* Li$_{2}$MgSiS$_{4}$ in Pnma, orthorhombic: r²SCAN density 2.03 g/cm³, cohesive energy 3.98 eV/atom